FePtCdPb (space group P4mm)
functional: WC
density of states within about 0.2 eV of the Fermi energy: 0.982 states/eV per atom
Fermi velocity averaged over the Fermi surface: 2.676 10⁵ m/s
spin polarization ratio near the Fermi energy: -67.67 %
highest spin magnetic moment among all atomic sites: 2.698 μB

CeScSi-type GdTiGe, under biaxial strain of -2% in the (001) plane
functional: PET-OMat-S (machine-learned potential)
E_strained − E_unstrained: 7.264 meV per atom
average in-plane stress (tensile positive): -2.583 GPa

trigonal Ti4S3SeTe4 (space group #156)
functional: rev-vdW-DF2
volume per atom: 23.7 A^3/atom

trigonal NbSi5C3Ge3 (space group #156), under biaxial strain of +1.2% in the (0001) plane
functional: PBE
cell length a: 3.513 Å
lattice constant c: 18.29 Å
density ρ: 4.139 g/cm3
average nearest-neighbor distance ⟨d_NN⟩: 2.077 Å
shortest bond length from C to its first coordination sphere: 1.859 Å
distance from C to its farthest first-shell neighbor: 2.101 Å

NiAs-type chromium monotelluride (space group #194), uniaxial strain ε = +2% along [11-20]
functional: PBEsol
magnetic moment: 1.70 μB per atom
observed: unstrained CrTe (NiAs type, P63/mmc): saturation moment per atom = 1.15 μB

orthorhombic Ti8BiO7 (space group #65), under biaxial strain of +2.4% in the (001) plane
functional: PBE
distance from Ti to its farthest first-shell neighbor: 2.098 Å
strain along the (001) plane normal: -1.581 %

tetragonal BaMnSb2 (space group #139)
functional: PBEsol
remark: not the ground state
magnetic moment: 0.90 μB per atom

orthorhombic FeCoB2 (space group #31), [001], [100] shear strain component = +3.6%
functional: MACE-MPA-0 (machine-learned potential)
E_strained − E_unstrained: 6.638 meV per atom
shear stress τ: 7.649 GPa